First-principles data

[HSE06+SOC] Ca5Ga2Sb6 (Pbam), holes in the valence band: S at carrier concentration 1e+21 cm⁻³ and T = 300 K = 8 μV/K
[r2SCAN+SOC] PSiZn (C2/m) (remark: The undoped crystal's own electrons and holes change the coefficient by 10 μV/K or more up to 10¹⁹ per cm³ at 300 K, up to 10²⁰ at 600 K and up to 10²⁰ at 900 K, and the second set's often at heavier doping and lower temperature too. Those values, of which some even have their sign reversed, hang on the overlap, and on giving electrons and holes the same relaxation time. r2SCAN can close a real gap. HSE06 gives these bands a gap of 0.37 eV): intrinsic Seebeck coefficient along the direction of highest electrical conductivity at 300 K = 0 μV/K
[r2SCAN+SOC] FeHf2 (Fd-3m): MAE per unit volume = 1.01 MJ/m³, magneto-crystalline anisotropy energy E_MCA = 0.35 meV per magnetic atom
[r2SCAN+SOC] Ca2MnIr4Si3 (P-4m2): orbital moment μ_L of Mn for spins parallel to the a axis = 0.015 Bohr magnetons
[r2SCAN] PdPt4 (Immm): quadrupole asymmetry parameter for palladium = 0.13
[r2SCAN+SOC] BaGeMn (P4/nmm): orbital moment of Mn for c-axis magnetisation = 0.008 Bohr magnetons, orbital moment μ_L of Mn for spins parallel to the a axis = 0.005 Bohr magnetons
[r2SCAN+rVV10] FeMo2O8(O2) (P-1): net magnetic moment μ = 0.00 μ_B/atom
[r2SCAN] Co3Au2Ga8 (Cmmm): principal EFG component V_zz at the Au site = -5.46 ×10²¹ V/m², quadrupole asymmetry parameter for gold = 0.27, magnitude of the Au quadrupole coupling constant = 72.2 MHz, highest Au NQR frequency = 36.5 MHz
[r2SCAN] Pt2TaV (P4/mmm): stiffness matrix element C12 = 223 GPa
[r2SCAN] AuRhTi (Cmcm), gold-197 Mössbauer spectra: Au quadrupole splitting = 1.45 mm/s, principal EFG component V_zz at the Au site = 12.3 ×10²¹ V/m², quadrupole asymmetry parameter for gold = 0.83
[r2SCAN+rVV10 with HSE06 band edges] Cu2HgGeS4(110)/GeSb2Te4(0001) heterojunction (remark: this method missed its lab check): ΔE_c (film relative to the substrate) = 0.13 eV
[r2SCAN+rVV10 with HSE06 band edges] BiAlO3(11-20)/Cu3TaS4(110) heterojunction: ΔE_c (film relative to the substrate) = -1.02 eV